{"compound": "titanium monosilicide (TiSi)", "space_group": "Cmmm, no. 65", "system": "-3.6% uniaxial strain along [001]", "method": "PBE", "density of electronic states g(E) within roughly 0.2 eV on either side of the Fermi level [states/eV per atom]": 0.636, "average Fermi velocity [10⁵ m/s]": 4.190, "uniaxial stress (+ tensile, − compressive) [GPa]": -5.853}
{"compound": "Na2AuP", "space_group": "Cmcm, no. 63", "system": "+0.5% uniaxial strain along [001]", "method": "HSE06@PBE", "calculated Eg [eV]": 0.81}
{"compound": "ordered Sn0.75Ge0.25Se", "space_group": "Cm, no. 8", "method": "HSE06@PBE", "remark": "doubtful: the step to a band edge, which was taken from another method's bands, may not hold here", "calculated Eg [eV]": 0.00}
{"compound": "SmO", "space_group": "P63/mmc", "system": "at 12 GPa", "method": "PBE", "density of electronic states g(E) within roughly 0.2 eV on either side of the Fermi level [states/eV per atom]": 2.914, "average Fermi velocity [10⁵ m/s]": 0.400, "spin polarization near the Fermi level [%]": 97.80, "largest atomic spin magnetic moment [μ_B]": 5.470, "H − HB1 [meV/atom]": 218.8}